Simulation summary

Sc2CoAs2 (P63/mmc) was studied in r²SCAN+SOC, where its magnetic anisotropy constant equals 0.056 MJ/m³ and its magnetic anisotropy energy equals 0.031 meV per magnetic atom.
Na₃Tl₃VCl₈ (R3̄m, rhombohedral) was studied in r²SCAN+SOC, where its magnetic anisotropy constant equals -0.011 MJ/m³ and its magnetic anisotropy energy equals -0.027 meV per magnetic atom.
CrZn5 (Cmmm) was studied in r²SCAN+SOC, where its magnetic anisotropy constant equals 0.011 MJ/m³ and its magnetic anisotropy energy equals 0.0057 meV per magnetic atom.
Nb₂MnRh₃ (Cmmm, orthorhombic) was studied in r²SCAN+SOC, where its magnetic anisotropy constant equals 0.11 MJ/m³, its magnetic anisotropy energy equals 0.063 meV per magnetic atom, its magnetic anisotropy field equals 1.0 T, its magnetic hardness parameter equals 1.39 and its bound on the energy product equals 14 kJ/m³.
CrMn3 (P4/mmm) was studied in r²SCAN+SOC, where its magnetic anisotropy constant equals -0.13 MJ/m³ and its magnetic anisotropy energy equals -0.012 meV per magnetic atom.
Within r²SCAN+SOC, LaMg2Co (Cmcm) is found to have a magnetic anisotropy constant of 0.051 MJ/m³ and a magnetic anisotropy energy of 0.029 meV per magnetic atom.
Within r²SCAN+SOC, Fe₄CoAl (P4/mmm, tetragonal) is found to have a magnetic anisotropy constant of -1.13 MJ/m³ and a magnetic anisotropy energy of -0.10 meV per magnetic atom.
Nb2Fe3Ge (P63/mmc) was studied in r²SCAN+SOC, where its magnetic anisotropy constant equals -0.051 MJ/m³ and its magnetic anisotropy energy equals -0.0088 meV per magnetic atom.